Calculated properties

Formula & System & Method & Remark & Result \\
\hline
the reaction CH3CH2C* → CH3CHC* + H* on Rh(100) & - & optB88-vdW//rev-vdW-DF2 & not checked against measurements & reaction energy with each species adsorbed separately 0.09 eV \\
bond cleavage in N2H4* to yield NH2NH* and H* on Mo(321) with an acetylacetonate adlayer of 1.8 ligands nm⁻² & 1.67 nm² cell, acac: acetylacetonate & RPBE//rev-vdW-DF2 & not checked against measurements; the layer has a lower arrangement that the search missed & reaction energy with each species adsorbed separately -0.61 eV \\
hydrogen-terminated silicon (110) with one Si-H bond per top-layer atom & etch step (*Si)SiF3 → *SiF + SiF2(g) (SiF2 leaving; once the site has reacted with 2 HF), 1.25 nm² cell & HSE06-D3(BJ)//r2SCAN+rVV10 with a CCSD(T) cluster correction & r2SCAN+rVV10 missed its lab check on desorption; may include the relief of strain in an etched pit & ΔE_r (final state: separated products) 0.95 eV; desorption energy E_des of the volatile product 0.33 eV \\
amorphous InGaZnO4 & reaction Ga-O + NH3 → Ga-NH2 + H-O of one molecule with one Ga-O bond, lowest found in a search over such bonds & PBE0-D3(BJ) on r2SCAN+rVV10 geometries & the same calculation in r2SCAN+rVV10 missed its lab check on reaction energies; a learned potential made the glass; the search is unsure in glasses with a metal; the attacked bond doesn't fully break; includes a lasting rearrangement of the glass & product-state energy with the free molecule plus empty glass as the zero of energy (negative = more stable) -0.31 eV \\
the reaction CCCC(CF2)O* → CCCC(CF)O* + F* on Al/Cu-terminated η2-CuAl(001) (axes b < c < a) & - & optB88-vdW//rev-vdW-DF2 & not checked against measurements; the surface itself rearranges & reaction energy with each species adsorbed separately -1.86 eV \\
the reaction SiHF2* → SiF2* + H* on Ir(100) & - & optB88-vdW//rev-vdW-DF2 & not checked against measurements & reaction energy with each species adsorbed separately -1.16 eV \\
fluorine-terminated germanium (110) with one Ge-F bond per top-layer atom & etch step (*Ge)GeF3 + *Ge-F → *Ge + *Ge + GeF4(g) (GeF4 leaving, with a neighbour's F; once the site has reacted with 2 F2), 1.36 nm² cell & r2SCAN+rVV10 & this method missed its lab check on desorption; may include the relief of strain in an etched pit; other bonds change too & ΔE_r (final state: separated products) 0.99 eV \\
glassy phosphosilicate network of composition Si32P4O74 with 0.125 P atoms per Si & reaction P=O + H2 → P(H)-OH of one molecule with one P=O bond, lowest found in a search over such bonds & PBE0-D3(BJ) on r2SCAN+rVV10 geometries & the same calculation in r2SCAN+rVV10 missed its lab check on reaction energies; the glass is a bond-switching model & product-state energy with the free molecule plus empty glass as the zero of energy (negative = more stable) 0.41 eV \\
hydroxylated tetragonal SrTiO3 (001), SrO termination, with bridging OH (shared by two Sr) at 3.3 per nm² and lattice OH at 3.3 per nm² & etch step HCl(g) → Cl (on 2 Sr) + H (on 1 OH), with the surface's Sr-O parted (HCl splitting its H-Cl bond, starting over Sr and O), 1.21 nm² cell & rev-vdW-DF2//r2SCAN+rVV10 & not checked against measurements; the surface is metastable, as it has a lower form & product energy with respect to the separated reactants -1.57 eV; net energy change ΔE from infinitely separated reactants to the lowest-energy product structure found for the same dissociation (whether or not bonded as in the equation) -1.92 eV \\
α-AlF3(01-12) at its fivefold site & ligand transfer F* + SiCl4 → Cl* + SiFCl3, which hands Cl to a top Al atom (originally bonded to 5 F), 1.92 nm² cell & ωB97M-V//r2SCAN+rVV10 & not checked against measurements; the ligand ends on another atom & reaction energy from the strongest-bound state located to the separated products 1.15 eV \\
CH3F* dissociating to CH3* + F* on Al/Cu-terminated θ-CuAl2(101) & - & rev-vdW-DF2 & not checked against measurements & reaction energy with each species adsorbed separately -2.18 eV \\
AlH(CH3)2Cl(ads) → AlH(CH3)Cl(ads) + CH3(ads) on NiAl(100) with Al termination & - & RPBE//rev-vdW-DF2 & this method puts whole depositions too far uphill; a bond is so stretched that an adsorbate may be little more than its pieces & reaction energy with each species adsorbed separately -0.70 eV \\
the reaction SiH3CH3* → CH3* + SiH3* on Si-terminated CoSi2(111) precovered with 5.4 Co per nm² & 1.12 nm² cell & optB88-vdW//rev-vdW-DF2 & not checked against measurements; an adsorbed state may be short-lived; it may split as it lands; the program warned about an electronic state & reaction energy with each species adsorbed separately -0.32 eV \\
reaction AlCl* → Al* + Cl* on Al/Rh-terminated RhAl(110) precovered with 8.9 O per nm² & 1.01 nm² cell & rev-vdW-DF2 & this method puts whole depositions too far uphill; the surface itself rearranges; the layer rearranges into a higher form than its reference, and a lower one may exist; may include a further rebuilding of the surface & reaction energy with each species adsorbed separately 0.52 eV \\
dissociation of AlH(N(CH3)3)* into Al(N(CH3)3)* and H* on Al/Ru-terminated RuAl(110) & - & optB88-vdW//rev-vdW-DF2 & this method puts whole depositions too far uphill & reaction energy with each species adsorbed separately 0.04 eV \\
amorphous Si2N2O terminated with 1.7 NH2, 3.4 OH and 3.4 NH groups per nm² & etch step (*NH)(*O)SiF2 + HF(g) + HF(g) → (*NH)SiF3 + *OH + HF(g) (HF breaking the Si-O back bond, with a second HF as the proton's relay; once the site has reacted with 1 HF), at the Si that starts bonded to F at 1.58, F at 1.60, O at 1.62 and N at 1.68 Å, whose 1.62 Å bond breaks, 1.18 nm² cell & rev-vdW-DF2//r2SCAN+rVV10 & not checked against measurements; its edge-sharing tetrahedra may be unusually reactive; one patch of a glass that a learned potential made; one site of one small amorphous model; the surface is metastable, as it has a lower form & energy of the separated products relative to the separated reactants -0.42 eV; reaction energy before product desorption (relative to isolated reactants) -1.07 eV \\
elementary step C2* → 2C* on Ti5Si3(0001) terminated by both Si and Ti & - & rev-vdW-DF2 & not checked against measurements; the program warned about an electronic state; an adsorbed atom has sunk below the surface & reaction energy with each species adsorbed separately -3.64 eV \\
Al(CH3)2* splitting into Al(CH3)* and CH3* on the (110) facet of D0₂₃-ZrAl3, Al-terminated & - & RPBE//rev-vdW-DF2 & this method puts whole depositions too far uphill & reaction energy with each species adsorbed separately -0.23 eV \\
CHCHC(C)CHCH(ads) → CHCHCCHCH(ads) + C(ads) on HfSi(210) with Si termination, indexed with axes b < c < a & - & r2SCAN+rVV10//rev-vdW-DF2 & not checked against measurements; the surface itself rearranges & reaction energy with each species adsorbed separately 0.25 eV \\
the reaction SiF4* → SiF3* + F* on Si-terminated TaSi2(10-12) precovered with 3.9 Cl per nm² & 1.53 nm² cell & rev-vdW-DF2 & not checked against measurements & reaction energy with each species adsorbed separately -0.40 eV \\
HBr dissociation (HBr* → Br* + H*) on Al/Sc-terminated Al3Sc(111) carrying 8.6 preadsorbed Br per square nanometre & 1.16 nm² cell & r2SCAN+rVV10//rev-vdW-DF2 & not checked against measurements & reaction energy with each species adsorbed separately -0.76 eV \\
SiH2F2* → SiH2F* + F* on the Ni/Si-terminated NiSi(010) surface (lattice parameters b < a < c) & - & optB88-vdW//rev-vdW-DF2 & not checked against measurements; a bond is so stretched that an adsorbate may be little more than its pieces & reaction energy with each species adsorbed separately -0.38 eV \\
SiBr3N(CH3)2* → SiBr2N(CH3)2* + Br* on the Si-terminated Mo5Si3(110) surface & - & RPBE//rev-vdW-DF2 & not checked against measurements & reaction energy with each species adsorbed separately -1.03 eV \\
SiH2I2* → SiHI2* + H* on NiSi2(111), Si-terminated, 5.2 CH2CHCH2 nm⁻² precoverage & 1.15 nm² cell & r2SCAN+rVV10//rev-vdW-DF2 & not checked against measurements; the surface itself rearranges; the layer rearranges into a higher form than its reference, and a lower one may exist; the layer has a lower arrangement that the search missed; the search may have missed a lower arrangement of the layer & reaction energy with each species adsorbed separately -0.11 eV \\
CH3N(C)CH2CH(CH3)O + O → CH3N(C)CH2C(CH3)O + OH reaction with all species adsorbed on Ni(111) & - & optB88-vdW//rev-vdW-DF2 & not checked against measurements & reaction energy with each species adsorbed separately 0.60 eV \\
amorphous SiO2 surface with 4.1 OH groups per square nanometer & reaction O-H* + O-PO(OMe)2* → (O)2PO(OMe)* + MeOH (later ligand exchange; following O-H* + PO(OMe)3 → O-PO(OMe)2* + MeOH; the grafted P is bonded to one O of the surface), 1.45 nm² cell & HSE06-D3(BJ)//r2SCAN+rVV10 with a CCSD(T) cluster correction & not checked against measurements; one patch of a glass that a learned potential made & ΔE_rxn (to separated products) 0.81 eV; reaction energy to the bound products, pre-desorption 0.47 eV; E_des of the gas-phase product 0.34 eV \\
Ni(CH3)Cl(ads) → NiCl(ads) + CH3(ads) on Ni2Al3(10-11) with Al termination & - & rev-vdW-DF2 & this method puts whole depositions too far uphill & reaction energy with each species adsorbed separately -0.35 eV \\
the reaction ScBr3* → ScBr2* + Br* on Sc/Si-terminated ScSi(010) (axes c < a < b) & - & r2SCAN+rVV10//rev-vdW-DF2 & this method puts whole depositions too far uphill & reaction energy with each species adsorbed separately 0.43 eV \\
hydroxylated monoclinic HfO2(-111), with 2.3 terminal OH and 2.3 bridging OH per nm² & reaction O-H* + O-Mg(OH)* → (O)2Mg* + H2O (condensation; following O-H* + MgCp2 → O-Mg(C5H5)* + CpH and then O-Mg(C5H5)* + H2O → O-Mg(OH)* + CpH; the grafted Mg is bonded to two O and one OH of the surface), 1.31 nm² cell & r2SCAN+rVV10 & not checked against measurements & ΔE_rxn (to separated products) 2.76 eV; reaction energy to the bound products, pre-desorption 1.43 eV; E_des of the gas-phase product 1.32 eV \\
Si(CH3)2(OC(CH3)(CHC(CH3)(O)))* → acac* + Si(CH3)2* on Cu(111) & acac: acetylacetonate & optB88-vdW//rev-vdW-DF2 & not checked against measurements & reaction energy with each species adsorbed separately 0.80 eV \\
OH-containing amorphous SiO2 (OH/Si molar ratio 1/6, cell composition Si36O75H6) & reaction Si-OH + CH3OH → Si-OCH3 + H2O of one molecule with one Si-OH bond, at one 1.62 Å bond picked for a low product, with the attacked Si bonded to 4 O, and the leaving O to 1 H and 1 Si at an angle of 115° to the bond & PBE0-D3(BJ) on r2SCAN+rVV10 geometries & the same calculation in r2SCAN+rVV10 missed its lab check on reaction energies; the glass is a bond-switching model & energy change on reaction (starting from the free gas and the empty glass, by-product lost to the gas phase, negative if energetically favoured) -0.17 eV \\
C2H4* → 2 CH2* on Hf/N-terminated HfN(100) & - & optB88-vdW//rev-vdW-DF2 & not checked against measurements & reaction energy with each species adsorbed separately 0.70 eV \\